Computed values

formula; space group; functional; remark; result
W3MoSe8; P-6m2; r2SCAN+rVV10; -; "shear modulus G 37.2 GPa; E 90.0 GPa; ν 0.21; ρ_calc 8.57 g/cm3; incompressibility K 39.0 GPa; universal anisotropy index A^U 4.4"
BiF8MoNa2; P2/m, #10; r2SCAN+U; -; "2p-projected electron count per F site in the occupied bands 5.7; centre of gravity of the occupied F 2p states with respect to the top of the valence band -4.26 eV"
Y11Nb3O24; P1; r²SCAN; -; "density-of-states mass of conduction electrons 9.4 m₀; conduction band effective density of states Nc at 300 K 7.2e+20 per cm³; energy distance from the lowest conduction band to the next 0.07 eV; mh 8.8 m₀; m*_DOS,h 11 m₀; effective density of states in the valence band at 300 K 9.6e+20 per cm³"
LiNiF4; C2/m; r2SCAN+U; -; average nickel spin moment with its induced spin polarisation included 1 μB
Al4Ni; C2/c, #15; r²SCAN; -; ρλ along the worst axis 23.1 ×10⁻¹⁶ Ω m²
AgAl6La2Si4; R-3m, #166; r²SCAN; -; DOS at the Fermi level 0.27 per eV per atom
AgS2Y; R-3m, #166; r2SCAN+rVV10; -; "Ag–S nearest-neighbor distance 2.34 Å; Y–S nearest-neighbor distance 2.73 Å"
Nd2Rb3SmTe6; C2/m, #12; r2SCAN+rVV10 shifted to the HSE06 gap; 4f levels left out; "calculated absorption onset energy minus bandgap 0.76 eV; threshold energy for direct absorption of 10 per micrometer 2.79 eV; 589 nm absorption coefficient due to k-conserving transitions 0.00 per μm; ideal solar conversion efficiency of a 0.5 micron thick PV cell without phonon-assisted absorption 6.4 %"